Computed values

transition-state theory on PBE0-D3(BJ) run on gas-phase reaction La(OEt)3 + NH3 → La(NH2)(OEt)2 + EtOH (remark: not checked against measurements; the saddle lies below the separated products; the reactants first form a complex; the barrier from the reactants' complex may be much higher) finished: log10 of the rate per molecule in s⁻¹ at a co-reactant partial pressure of 100 Pa and 200 °C = -1.2, log10 of the rate per molecule in s⁻¹ at a co-reactant partial pressure of 100 Pa and 300 °C = 0.5, log10 of the rate per molecule in s⁻¹ at a co-reactant partial pressure of 100 Pa and 400 °C = 1.7
transition-state theory on ωB97M-V//PBE0-D3(BJ) run on gas-phase reaction SnCp2 + H2O → SnCp(OH) + CpH (remark: not checked against measurements; the barrier from the reactants' complex may be much higher) finished: log10 of the rate per molecule in s⁻¹ at a co-reactant partial pressure of 100 Pa and 200 °C = -2.5, log10 of the rate per molecule in s⁻¹ at a co-reactant partial pressure of 100 Pa and 300 °C = -1.5, log10 of the rate per molecule in s⁻¹ at a co-reactant partial pressure of 100 Pa and 400 °C = -0.9
transition-state theory on ωB97M(2)//PBE0-D3(BJ) run on gas-phase reaction Ti(OEt)4 + H2O → Ti(OH)(OEt)3 + EtOH (remark: not checked against measurements; the saddle lies below the separated products; the barrier from the reactants' complex may be much higher) finished: log10 of the rate per molecule in s⁻¹ at a co-reactant partial pressure of 100 Pa and 200 °C = 0.0, log10 of the rate per molecule in s⁻¹ at a co-reactant partial pressure of 100 Pa and 300 °C = 0.3, log10 of the rate per molecule in s⁻¹ at a co-reactant partial pressure of 100 Pa and 400 °C = 0.5
transition-state theory on CCSD(T)//PBE0-D3(BJ) run on gas-phase reaction Bi(OMe)3 + H2O → Bi(OH)(OMe)2 + MeOH (remark: not checked against measurements; the barrier from the reactants' complex may be much higher) finished: log10 of the rate per molecule in s⁻¹ at a co-reactant partial pressure of 100 Pa and 200 °C = -0.1, log10 of the rate per molecule in s⁻¹ at a co-reactant partial pressure of 100 Pa and 300 °C = 0.3, log10 of the rate per molecule in s⁻¹ at a co-reactant partial pressure of 100 Pa and 400 °C = 0.6
transition-state theory on ωB97M-V//PBE0-D3(BJ) run on gas-phase reaction NiCp2 + H2O → NiCp(OH) + CpH (remark: not checked against measurements; unsure, as CCSD(T) disagrees; the barrier from the reactants' complex may be much higher) finished: log10 of the rate per molecule in s⁻¹ at a co-reactant partial pressure of 100 Pa and 200 °C = -8.3, log10 of the rate per molecule in s⁻¹ at a co-reactant partial pressure of 100 Pa and 300 °C = -6.3, log10 of the rate per molecule in s⁻¹ at a co-reactant partial pressure of 100 Pa and 400 °C = -4.8
transition-state theory on PBE0-D3(BJ) run on the gas-phase reaction Sn(NMe2)4 + H2S → Sn(NMe2)3(SH) + HNMe2 (remark: not checked against measurements; the reactants first form a complex; the barrier from the reactants' complex may be much higher) finished: log10 of the rate per molecule in s⁻¹ at a co-reactant partial pressure of 100 Pa and 200 °C = 5.1, log10 of the rate per molecule in s⁻¹ at a co-reactant partial pressure of 100 Pa and 300 °C = 4.8, log10 of the rate per molecule in s⁻¹ at a co-reactant partial pressure of 100 Pa and 400 °C = 4.6
transition-state theory on CCSD(T)//PBE0-D3(BJ) run on gas-phase reaction BiEt3 + NH3 → BiEt2(NH2) + C2H6 (remark: not checked against measurements; the barrier from the reactants' complex may be much higher) finished: log10 of the rate per molecule in s⁻¹ at a co-reactant partial pressure of 100 Pa and 200 °C = -18.5, log10 of the rate per molecule in s⁻¹ at a co-reactant partial pressure of 100 Pa and 300 °C = -14.8, log10 of the rate per molecule in s⁻¹ at a co-reactant partial pressure of 100 Pa and 400 °C = -12.1
transition-state theory on r2SCAN-D4//PBE0-D3(BJ) run on the gas-phase reaction GeMe4 + H2O → GeMe3(OH) + CH4 (remark: not checked against measurements; the barrier from the reactants' complex may be much higher) finished: log10 of the rate per molecule in s⁻¹ at a co-reactant partial pressure of 100 Pa and 200 °C = -17.5, log10 of the rate per molecule in s⁻¹ at a co-reactant partial pressure of 100 Pa and 300 °C = -13.8, log10 of the rate per molecule in s⁻¹ at a co-reactant partial pressure of 100 Pa and 400 °C = -11.2
transition-state theory on ωB97M-V//PBE0-D3(BJ) run on gas-phase reaction Ir(thd)(chd) + H2 → IrH(chd) + Hthd, chd: 1,3-cyclohexadiene, thd: 2,2,6,6-tetramethyl-3,5-heptanedionato (remark: not checked against measurements; the saddle lies below the separated products; oxidative addition wasn't searched) finished: log10 of the rate per molecule in s⁻¹ at a co-reactant partial pressure of 100 Pa and 200 °C = -7.3, log10 of the rate per molecule in s⁻¹ at a co-reactant partial pressure of 100 Pa and 300 °C = -5.3, log10 of the rate per molecule in s⁻¹ at a co-reactant partial pressure of 100 Pa and 400 °C = -3.9
transition-state theory on PBE0-D3(BJ) run on the gas-phase reaction Ta(NEtMe)5 + H2S → Ta(NEtMe)4(SH) + HNEtMe (remark: not checked against measurements; the barrier from the reactants' complex may be much higher) finished: log10 of the rate per molecule in s⁻¹ at a co-reactant partial pressure of 100 Pa and 200 °C = -0.6, log10 of the rate per molecule in s⁻¹ at a co-reactant partial pressure of 100 Pa and 300 °C = -0.2, log10 of the rate per molecule in s⁻¹ at a co-reactant partial pressure of 100 Pa and 400 °C = 0.1
transition-state theory on ωB97M(2)//ωB97M-V run on gas-phase reaction Se(NEt2)2 + NH3 → Se(NH2)(NEt2) + HNEt2 (remark: not checked against measurements; the barrier from the reactants' complex may be much higher) finished: log10 of the rate per molecule in s⁻¹ at a co-reactant partial pressure of 100 Pa and 200 °C = -13.6, log10 of the rate per molecule in s⁻¹ at a co-reactant partial pressure of 100 Pa and 300 °C = -10.9, log10 of the rate per molecule in s⁻¹ at a co-reactant partial pressure of 100 Pa and 400 °C = -9.0
transition-state theory on PBE0-D3(BJ)//ωB97M-V run on gas-phase reaction AlMeCl2 + H2O → AlMeCl(OH) + HCl (remark: not checked against measurements; the saddle lies below the separated products; the reactants first form a complex; the barrier from the reactants' complex may be much higher) finished: log10 of the rate per molecule in s⁻¹ at a co-reactant partial pressure of 100 Pa and 200 °C = 3.7, log10 of the rate per molecule in s⁻¹ at a co-reactant partial pressure of 100 Pa and 300 °C = 3.5, log10 of the rate per molecule in s⁻¹ at a co-reactant partial pressure of 100 Pa and 400 °C = 3.4